compound  space group  case  functional  remark  result
GaSb (F-43m) with Cd replacing 1.56% of the Ga atoms (2.7×10²⁰ cm⁻³)  -  periodic dopant array, charge state q = 0, cell fixed to the undoped r2SCAN+rVV10 lattice, no SOC  LAK on r²SCAN geometries  not checked against measurements  cell volume times rms matrix element of the dopant potential between valence states separated by 0.45 Å⁻¹ and lying 0.22 eV from the band edge 72 eV Å³
intermediate in the gas-phase exchange of ligands between WOF4 and Al(CH3)2Cl to give WOClF3 and Al(CH3)2F  -  singlet state, old and new bonds both present  ωB97X-D3(BJ)  -  Al–F distance (bond formed in the reaction) 1.78 angstrom; Al-F Mayer bond order (bond formed by the reaction) 0.65
Al(CH3)3* → Al(CH3)2* + CH3* step on a mixed Al/Rh-terminated RhAl(110) slab carrying 11.9 co-adsorbed F per nm²  -  surface cell area 1.01 nm²  harmonic transition-state theory on RPBE//rev-vdW-DF2  the layer has a lower arrangement that the search missed; the saddle has no imaginary mode on a rigid slab; the surface itself rearranges; counts from the reactant's rearranged layer; may include a further rebuilding of the surface; may be too fast, as any rise to the separated fragments isn't counted  log10 γ (reaction probability per gas-phase collision with the surface, no blocking by the layer, 300 °C) -6.5
B_C + H near the 4H-SiC/SiO2 interface (polar faces)  -  3.8 Å from the SiO2/4H-SiC(0001) Si-face interface (interface 1), on the 4H-SiC side  DFT-HSE06  one site in one model; the passivant doesn't stay bonded at the defect; not checked against measurements  energy gain on capture of a neutral H atom from vacuum (Fermi level at the 4H-SiC conduction-band minimum, positive if exothermic) 0.79 eV
Al2O3 film on (0001)-oriented 4H-SiC  -  Al atom (bonded to 3 O at 1.83 to 1.84 Å and 1 Al at 2.74 Å; 1.6 Å from the defect's centre; 4.3 Å into the amorphous Al2O3 from the interface at the Si face (0001) of 4H-SiC) at an O vacancy (charge 0; 2.9 Å into the amorphous Al2O3 from the interface at the Si face (0001) of 4H-SiC) in a stack  r²SCAN ΔSCF on HSE06 geometries  atoms' shifts narrowly missed their lab check; one small model of the interface; the frozen core made Al's shifts 12% off in test molecules  core-level shift (CLS) of Al 2p from its mean binding energy inside the pristine (defect-free) amorphous Al2O3 -1.15 eV
diffusion of the interstitial O along the Σ3 (112)[1-10] symmetric tilt grain boundary in fluorite CoSi2  -  -  DFT-r2SCAN  not checked against measurements  defect segregation energy with respect to bulk CoSi2 (negative = bound) -1.28 eV
(0001) face of beta-Si3N4 bearing 6.0 chlorine atoms and 6.0 NH groups per square nanometer  -  etch step (*N)2(*NH)SiCl + HF(g) + H2O(g) → (*N)2(*NH)SiF + HCl(g) + H2O(g) (HF replacing Cl, with H2O as the proton's relay), 1.50 nm² surface cell  r²SCAN+rVV10  this method missed its lab check on barriers  intrinsic activation barrier (referenced to the adsorbed reactants) 1.37 eV; TS energy relative to isolated reactants 0.56 eV; energy barrier for the back reaction from the adsorbed product complex 1.90 eV; effective activation energy E_a,eff (largest rise from any state to any subsequent state, desorption included) 1.37 eV
dimerized Ge(100)-(2×1) with one OH at the same end of every dimer in the row and one H at the opposite end  -  etch step (*Ge)2(*GeH)Ge(OH) + HCl(g) → (*Ge)(*GeH)GeCl(OH) + *GeH (HCl breaking the Ge-Ge back bond), at the Ge whose 2.45 Å bond ruptures, initially bound to O at 1.80 Å and to Ge at 2.44, 2.45 and 2.52 Å, lateral cell area 1.28 nm²  transition-state theory on HSE06-D3(BJ)//r²SCAN+rVV10 with a ωB97M-V cluster correction  r2SCAN+rVV10 missed its lab check on barriers; a higher saddle may lie on the way; a lower path may exist; a proton is already shared or passed in the adsorbed state; the saddle covers only a later part of the step  log10(k/s⁻¹) for barrier crossing from the adsorbed state at 25 °C -23.4; log10(k/s⁻¹) for barrier crossing from the adsorbed state at 250 °C -7.4; log10(k/s⁻¹) for barrier crossing from the adsorbed state at 600 °C 1.2
formation of Mo(PF3)* and PF3* from Mo(PF3)2* on the Mo/N-terminated (001) facet of β-phase Mo2N  -  -  RPBE//rev-vdW-DF2  the barrier may be far too high, as the path may not begin at the reactant's lowest pose; no saddle, as the path falls straight to the products  ΔE_max of the proposed path vs. adsorbed reactant 0.59 eV
a Si dangling bond (backed by three O) near the interface of SiO2 on Si(001) (model 2)  -  2.6 Å into the amorphous SiO2 from interface 1, total charge +1, reaction: Si-H → bare Si + H on a nearby anion  HISS  one path at one site in one model; the same calculation in HSE06 missed its lab check  relative energy of the transition state, referenced to the neutral passivated site and a Si VBM hole 3.95 eV
monoclinic HfO2  P21/c  Sc on Hf's site next to a vacancy of O, charge +2, spin 1/2, on the O site with 3 Hf at a mean 2.08 Å, about C1 symmetry, nucleus: Hf with 6 O at 2.02 to 2.22 Å, 3.61 Å from the atom with the most spin  DD-PBE0 on HSE06 geometries  -  spin density integrated over the atom's Voronoi cell -0.001 electrons
loss of one O atom from adsorbed HCOOH to the Mo(110) surface, leaving CHOH* and O*, at a CO precoverage of 7.1 per nm²  -  surface cell area 1.12 nm²  harmonic transition-state theory on rev-vdW-DF2  this method missed its lab check on clean surfaces' barriers; the barrier may be far too high, as the top wasn't joined to the reactant; no saddle, as the path falls straight to the products  log10(k_f/s⁻¹) at 200 °C 10.0; log10(k_f/s⁻¹) at 300 °C 10.6; log10(k_f/s⁻¹) at 400 °C 11.0; log₁₀(k_−1/s⁻¹), reverse step, per site with θ = 1 for each reacting adsorbate, T = 300 °C 1.0